Simulation summary

crystal; space group; system; method; remark; result
Pt2Si3; P63/mmc; r2SCAN structure; GGA-PBEsol; -; "ballistic conductance per unit area across the (0001) plane 0.493 ×10¹⁵ S/m²; ballistic conductance per unit area across the (10-10) plane 0.624 ×10¹⁵ S/m²; ballistic conductance per unit area across the (11-20) plane 0.623 ×10¹⁵ S/m²; ballistic conductance per unit area across the (10-11) plane 0.613 ×10¹⁵ S/m²"
amorphous InGaZnO4 cooled from the melt at 270 K/ps; -; "In atom (bonded to 5 O; to 6 O without the defect; 3.61 Å from the defect) at an O vacancy holding two H (charge 0; as two H on metals; the missing O was bonded to 2 In and 2 Zn; nearest metals Zn at 1.8 Å, Zn at 2.0 Å, In at 2.2 Å, Ga at 3.4 Å and Ga at 3.5 Å)"; r²SCAN; "such values missed their lab check, which had only other elements; a learned potential made the glass; includes a lasting rearrangement of the glass"; "indium-115 quadrupolar coupling C_Q -302 MHz; ηQ 0.66"